Calculated properties

formula  symmetry  case  functional  lowest zone-centre optic mode frequency (negative when imaginary) [cm⁻¹]
ordered Hf$_{0.5}$Zr$_{0.5}$Se$_2$  P$\bar{4}$m2  -  optB86b-vdW  -43.78
CNTaW  P3m1  -  PET-OMAD-S (machine-learned potential)  124.1
beta-AuTi$_3$  -  +0.8% biaxial strain in the (001) plane  r2SCAN  103.3
C$_2$SiTi  P6$_3$mc  +3% uniaxial strain along [0001], other dimensions held  PBE  78.44